Computed values

When C10H10Br2Cl4CoN2 (P-1) is calculated with r²SCAN+rVV10, the conduction-band effective mass 13° off the ac-plane normal is 3.1 m_0 and the effective electron mass at 13° to the a direction is 9.2 m_0.
We ran r2SCAN on RaAlH5 (Pna2_1, No. 33) and found that its effective electron mass in the b direction is 0.52 m_0, its electron effective mass along the c axis is 0.73 m_0 and its electron effective mass along [100] is 0.74 m_0.
When Sr7Hf(BO3)6 (R-3, No. 148) is calculated with r2SCAN, the m_n* parallel to the (001) plane is 0.68 m_0 and the electron effective mass along the c axis is 0.84 m_0.
When Cs2Na2ZnAs2 (R-3m, No. 166) is calculated with r²SCAN+rVV10, the m_n* parallel to the (001) plane is 0.24 m_0 and the electron effective mass along the c axis is 0.36 m_0.
We ran r2SCAN on LiMgVO4 (Cmcm, No. 63) and found that its electron effective mass along [100] is 3.1 m_0, its effective electron mass in the b direction is 6.8 m_0 and its electron effective mass along the c axis is 8.3 m_0.
When MgCrTi(PO4)3 (R3c, No. 161) is calculated with r²SCAN+U, the m_n* parallel to the (001) plane is 43 m_0 and the electron effective mass along the c axis is 30 m_0.
When C13H13NO3 (P2_1, No. 4) is calculated with r²SCAN+rVV10, the effective electron mass in the b direction is 2.2 m_0.
We ran r²SCAN+rVV10 on defect chalcopyrite CdGa2Te4 and found that its m_n* parallel to the (001) plane is 0.40 m_0 and its electron effective mass along the c axis is 0.30 m_0.